{"formula": "α-cristobalite SiO2 (101) with silanol number αOH = 4.9 nm⁻² (single silanols)", "case": "N atom (in C4H13N2OSn; bonded to 2 C and Sn; one of 2 alike) of the adsorbed product of the step O-Sn(NMe2)3* + H2O → O-Sn(NMe2)2(OH)* + HNMe2 (earlier: Sn(NMe2)4 binds at O-H and loses NMe2 as HNMe2), areal coverage of 0.61 per square nanometer", "xc": "PBEsol ΔSCF on r2SCAN+rVV10 geometries", "remark": "not checked against measurements; the product may have lower forms", "N 1s core-level shift relative to N bonded to 2 C and Sn in gas-phase Sn(NMe2)4 [eV]": 0.77}
{"formula": "beta-trisilicon tetranitride", "case": "O_i, charge 0, atom: N with 1 O at 1.52 Å and 3 Si at 1.78 to 1.87 Å, 1.5 Å from the defect", "xc": "r2SCAN ΔSCF", "remark": "such values missed their lab check", "ΔEB(N 1s) relative to the same site in the perfect lattice [eV]": 2.33, "ΔEB(N 1s) relative to the perfect-crystal N site average [eV]": 2.43, "initial-state N 1s binding-energy shift with respect to the corresponding site in the pristine crystal [eV]": 2.45, "final-state relaxation contribution to the N 1s BE shift from the perfect-lattice value at the same site [eV]": -0.12}